Simulation summary

| compound | space group | case | theory | remark | result |
|---|---|---|---|---|---|
| Si2ON2 | Cmc21 | Ga on Si's site | DD-RSH-CAM | a lower state may be missing; this method missed its lab check on levels | emission width at 300 K (electron capture at charge 0) 0.83 eV |
| 4H-SiC | - | Nb substitutional on Si (NbSi), on the 2a site with 4 C neighbours at a mean 1.88 Å | HSE06 | - | emission width at 300 K (hole capture at charge 0) 0.44 eV |
| C | Fd-3m | Sn on C's site | HSE06 | not converged with the cell's size | emission width at 300 K (electron capture at charge +1) 0.37 eV |
| h-BN | P63/mmc | interstitial Zn | HSE06 | a lower state may be missing; this method missed its lab check on levels | emission width at 300 K (hole capture at charge 0) 0.56 eV |
| ZnInGaO4 | R3m | interstitial Ti | DD-RSH-CAM | a lower state may be missing; a less sure level; the guest may have taken a host atom's site; this method missed its lab check on levels | emission width at 300 K (hole capture at charge +3) 0.78 eV |